DFT results

According to r2SCAN, LaPt3Zn2 (P6/mmm) has a 5d orbital population per La atom (occupied states) of 2.2, an occupied La 5d band center relative to the Fermi level of -3.23 eV, a 4f orbital population per La atom (occupied states) of 0.2, an occupied La 4f band center relative to the Fermi level of -2.40 eV, a 5d orbital population per Pt atom (occupied states) of 9.1 and an occupied Pt 5d band center relative to the Fermi level of -3.52 eV.
At the r2SCAN level, MoPd12Au3 (P4/mmm) shows a DOS at EF of 0.89 per eV per atom.
According to r2SCAN+U, vanadium(III) metaphosphate (VP3O9) (P2_12_12_1) has a formation energy of -2.5 eV/atom.
According to r2SCAN, BaCaGaF7 (P2/c) has an elastic constant C11 of 102 GPa, an elastic constant C12 of 49.8 GPa, an elastic constant C13 of 43.1 GPa, an elastic constant C22 of 95.6 GPa, an elastic constant C23 of 41.4 GPa and an elastic constant C33 of 134 GPa.
At the r2SCAN+rVV10 level, KPtPaSe3 (Cmcm) shows a volume of 25 Å³ per atom.
At the r2SCAN level, Sc4Pd3Au (R-3m) shows an interband part of Im ε(ω) at a photon energy of 3 eV of 4.9 and an interband part of Im ε(ω) at a photon energy of 5 eV of 12.
At the r2SCAN+U+rVV10 level, manganese tetrafluoride (MnF4) (P2_1/c) shows an in-plane effective electron mass m*e,∥ of 23 mₑ, an electron DOS mass mde of 16 mₑ, a CB effective density of states at room temperature of 1.6e+21 cm^-3, an energy distance to the next-lowest conduction band with the same spin orientation of 0.00 eV, a hole effective mass of 37 mₑ and an in-plane hole effective mass m*h,∥ of 37 mₑ.
According to r2SCAN, TiCu4Zn (F-43m) has an unscreened Drude ħω_p of 1.69 eV, a lowest plasmon excitation energy of 12.35 eV, a −ε1/ε2 at 633 nm of 0.15, a solar absorptance at zero transmittance of 34 %, a visible light transmittance of a 10 nm film of 17 % and a ⟨ε2^inter⟩ (800–2500 nm) of 75.
At the r2SCAN+U level, MnIn(BF4)F2 (C2) shows a Weiss constant θ of -0.66 K.
According to r2SCAN, HfV2Al4 (I4/mmm) has a size of the spin moment per vanadium atom with spin-orbit interaction included of 1.43 μB.
At the r2SCAN level, Y3Mg3RhAu2 (P-62m) shows a formation energy of -0.7 eV/atom.
According to r2SCAN, Co3Pd (I4/mmm) has a shear modulus G of 81.2 GPa, an E-modulus of 214 GPa, a Poisson's ratio of 0.32, a theoretical density of 9.78 g/cm³, a B of 196 GPa and a universal anisotropic index of 1.8.